Substitutional vanadium on the Ga site in TlSe-type In0.5Ga0.5Te (1 out of 8) was studied in r2SCAN, where its calculated gap between filled and empty levels equals 0.000 eV.

Within Hartree-Fock, a neutral Ga vacancy in Zn3GaAlN4 [Cc] (36-atom cell) is found to have a calculated gap between filled and empty levels of 7.799 eV.

Within r2SCAN+rVV10, Pb substituting for Sn in Hf2SnS3Se3 [P3m1] (1 in 4) is found to have a calculated gap between filled and empty levels of 0.000 eV.

Within Hartree-Fock, substitutional Ta on the Mo site (TaMo) in wolframite-type nickel molybdate (1 out of 4) is found to have a calculated gap between filled and empty levels of 9.784 eV.

A neutral Ge vacancy in HfPtGe [Pnma] (24-atom cell) was studied in HSE06, where its calculated gap between filled and empty levels equals 0.000 eV.

Within r2SCAN0, Ag substituting for Zn in LiNbO3-type ZnGeO3 [R3c] (1 in 14) is found to have a calculated gap between filled and empty levels of 2.355 eV, a net spin moment of the cell of 1 μB and a largest spin moment on one atom of 0.550 μB.

Within SOGGA, AlIn6Sb7 [R3] is found to have a calculated gap between filled and empty levels of 0.000 eV.

Within PBEsol, a neutral Au-on-Sc antisite in BaScAuSe3 [P21/m] (24-atom cell) is found to have a calculated gap between filled and empty levels of 0.064 eV.

Within HSE06, Hg2SeTe [R3m] is found to have a calculated gap between filled and empty levels of 0.000 eV.

Substitutional As on the Se site (AsSe) (site 2 of 6) in Mo4SSe6Te [P3m1] (1 out of 24) was studied in MVS, where its calculated gap between filled and empty levels equals 0.000 eV.

Within LDA, Fe6Nb6SO23 [P1] (remark: not the ground state) is found to have a calculated gap between filled and empty levels of 0.000 eV.

Substitutional Ga on the Sn site (GaSn) in Sn2ZnCd3O8 [Imm2] (1 out of 4) was studied in WC, where its calculated gap between filled and empty levels equals 0.000 eV.

A neutral As interstitial (As_i) in Al3InAs3Sb [R3m] (cell size N_atoms = 32) was studied in HSE06, where its calculated gap between filled and empty levels equals 0.000 eV.

Within HSE06, a neutral Zn-on-Cr antisite (ZnCr) in CrZnScO4 [Imma] (cell size N_atoms = 28) is found to have a calculated gap between filled and empty levels of 1.357 eV, a net spin moment of the cell of 2 μB and a largest spin moment on one atom of 2.610 μB.

NiCsC3N3S3 [P21/c] was studied in optB88-vdW, where its calculated gap between filled and empty levels equals 0.706 eV.

Within B3LYP, C substituting for O (site 2 of 4) in α-Cu3V2O8 [P-1] (1 in 16) is found to have a calculated gap between filled and empty levels of 1.776 eV, a net spin moment of the cell of 4 μB and a largest spin moment on one atom of 0.737 μB.